r²SCAN+rVV10 gives an unsupported (110) nanosheet of 9 cation layers taken from cubic rock-salt GaN (Fm-3m) (bare) (remark: not checked against measurements) a relative energy of the parent bulk structure with respect to wurtzite (P63mc) of 867.8 meV per cation.